Calculated properties

Q: What does EAM (force field) give for Fe2CoNi (space group P4/mmm) (remark: doubtful: it relaxed to a cell whose proportions differ from the given one's by over 8%)?
A: The polycrystalline shear modulus in the Voigt-Reuss-Hill approximation is 54.22 GPa, the VRH Young's modulus is 145.8 GPa, the elastic modulus C11 is 177.3 GPa, the elastic modulus C12 is 145.8 GPa, the elastic modulus C13 is 146.4 GPa and the elastic modulus C33 is 177.8 GPa.

Task: estimate the PBEsol result for BaHfP2 (space group #129) (constrained to the BaTiP2 lattice).
Answer: average DOS within approximately ±0.2 eV of the Fermi level 0.074 states/eV per atom

Q: What does HSE06 give for HgMg3S8Zn4 (space group #156)?
A: The conduction-band effective mass is 0.25 mₑ.

Q: What does PET-OMAD-S+D3(BJ) (machine-learned potential) give for Br2I6NbTa (space group #5) (+1.5% axial strain in the [010] direction)?
A: The volume per atom is 30.3 Å3/atom.

Q: What does rSCAN give for carbon ditelluride (space group #60) (under 1 GPa)?
A: The directionally averaged hole effective mass (harmonic mean) is 0.268 mₑ.

Q: What does DD-PBE0 give for AlNOZn (space group #26)?
A: The theoretical minimum direct energy gap is 4.272 eV.

Task: estimate the GW (G0W0@r2SCAN) result for C7H10Se5 (space group #1).
Answer: theoretical minimum direct energy gap 3.418 eV

Task: estimate the rMS-RPBEl result for ScPt2Cd (space group P4/mmm).
Answer: average DOS within approximately ±0.2 eV of the Fermi level 0.278 states/eV per atom and average Fermi velocity 7.641 10⁵ m/s